DFT results

transition-state theory on optB88-vdW//r2SCAN+rVV10 (no better than guessing on published processes) predicts that the initial uptake of MoO2Cl2 with no inhibitor on clean TiC(100) vs. a-HfO₂ with 6.7 OH/nm² (p_precursor = 10 Pa) (remark: r2SCAN+rVV10 missed its lab check on sticking probabilities; first steps on ideal surfaces, not a film's selectivity; one patch of a glass that a learned potential made; this approach missed its lab check on selectivity; uptake on TiC(100) may be too high) has a decades of uptake selectivity, TiC(100) over HfO₂, at 250 °C of 0.0, a decades of uptake selectivity, TiC(100) over HfO₂, at 400 °C of 0.0 and a decades of uptake selectivity, TiC(100) over HfO₂, at 550 °C of 0.1.